Task: estimate the r2SCAN result for γ-Nb4N3 (No. 139) (under 4 GPa pressure).
Answer: density of states within about 0.2 eV of the Fermi level 0.355 states/eV per atom